First-principles data

Task: estimate the r2SCAN+rVV10//rev-vdW-DF2 result for adsorbed SiF4 on tetragonal WSi2(112) (Si termination, 9.6 F/nm² preadsorbed) (1.24 nm² of surface per periodic cell) (remark: the same calculation in rev-vdW-DF2 missed its lab check on clean surfaces; the surface itself rearranges; may include a further rebuilding of the surface).
Answer: E_ads (negative if bound) -0.38 eV and change in adsorption energy relative to the clean surface (positive = weaker binding) -0.11 eV

Q: What does r2SCAN+rVV10 give for TaF5 adsorbed on TiN(111), with a full layer of NH in the places of the next N (coverage 1.08 per nm², intact) (remark: not checked against measurements; an idealized termination; counts from the monomer, though the vapour can be largely dimers)?
A: The adsorption energy E_ads (negative = exothermic) is -1.39 eV.

Task: estimate the r2SCAN+rVV10//rev-vdW-DF2 result for HCl adsorbed on Co/Si-terminated CoSi(100) precovered with 15.4 H per nm² (1.17 nm² cell) (remark: the same calculation in rev-vdW-DF2 missed its lab check on clean surfaces; the slab's lower magnetic state isn't used).
Answer: E_ads (negative if bound) -0.31 eV

Q: What does optB88-vdW//rev-vdW-DF2 give for the PtI2/Pt(111) adsorption system (remark: the same calculation in rev-vdW-DF2 missed its lab check)?
A: The E_ads (negative if bound) is -4.33 eV and the formation energy, ΔE_form, using solid Pt, HI gas and H2 gas as references is -2.72 eV.

Task: estimate the rev-vdW-DF2//r2SCAN+rVV10 result for Hf(NEtMe)4 adsorbed on a free monolayer of WS2 (non-dissociative adsorption, θ = 0.72 nm⁻²) (remark: not checked against measurements).
Answer: adsorption energy E_ads (negative = exothermic) -0.78 eV

Task: estimate the rev-vdW-DF2//r2SCAN+rVV10 result for pyridine adsorbed on chlorinated α-Al2O3(0001), with 5.1 terminal Cl and 5.1 bridging OH per nm² (non-dissociative adsorption, θ = 0.73 nm⁻²) (remark: not checked against measurements; at best metastable, as a reacted form is lower in r2SCAN+rVV10).
Answer: adsorption energy E_ads (negative = exothermic) -1.04 eV

Task: estimate the rev-vdW-DF2//r2SCAN+rVV10 result for AlMe2(OiPr) adsorbed on hydroxylated β-Ga2O3(010), with 5.8 terminal OH and 5.8 bridging OH per nm² (non-dissociative adsorption, θ = 0.73 nm⁻²) (remark: not checked against measurements; counts from the monomer, though the vapour can be largely dimers; a bond of the surface opens).
Answer: adsorption energy E_ads (negative = exothermic) -1.85 eV

Q: What does optB88-vdW//rev-vdW-DF2 give for PF3 adsorbed on the Al(CH3)-precovered (5.9 nm⁻²), Al/Rh-terminated RhAl(110) surface (1.01 nm² of surface per periodic cell) (remark: the same calculation in rev-vdW-DF2 missed its lab check on clean surfaces; the layer rearranges into a higher form than its reference, and a lower one may exist)?
A: The E_ads (negative if bound) is -0.88 eV and the change in adsorption energy relative to the clean surface (positive = weaker binding) is 0.82 eV.

Q: What does RPBE//rev-vdW-DF2 give for H2O on Me-amd-precovered Rh(111) (2.5 Me-amd/nm²) (1.57 nm² cell, Me-amd: N,N'-dimethylacetamidinate) (remark: the same calculation in rev-vdW-DF2 missed its lab check on clean surfaces)?
A: The E_ads (negative if bound) is -0.20 eV.

Task: estimate the r2SCAN+rVV10//rev-vdW-DF2 result for adsorbed MoO2Cl2 on Si-terminated Mo3Si(110) carrying 17.7 pre-adsorbed Mo per nm² (1.35 nm² of surface per periodic cell) (remark: the same calculation in rev-vdW-DF2 missed its lab check on clean surfaces; an adsorbed state may be short-lived; it may split as it lands).
Answer: E_ads (negative if bound) -8.11 eV

Q: What does optB88-vdW//rev-vdW-DF2 give for HBr adsorbed on Al-terminated Al3Ta(110) precovered with 7.2 Br per nm² (1.4 nm² cell) (remark: the same calculation in rev-vdW-DF2 missed its lab check on clean surfaces; the surface itself rearranges; the layer has a lower arrangement that the search missed; may include a further rebuilding of the surface)?
A: The E_ads (negative if bound) is -0.28 eV and the change in adsorption energy relative to the clean surface (positive = weaker binding) is 0.05 eV.

Task: estimate the HSE06-D3//r2SCAN+rVV10 result for SiMe3Cl adsorbed on GaAs(100)-(2×2), ending in As dimers with one H each (non-dissociative adsorption, θ = 0.78 nm⁻²) (remark: not checked against measurements).
Answer: adsorption energy E_ads (negative = exothermic) -0.63 eV